Ba2InO3F (P4/nmm), +2% biaxial strain in the (001) plane, other dimensions held by evGW@r2SCAN → theoretical Eg^dir 4.771 eV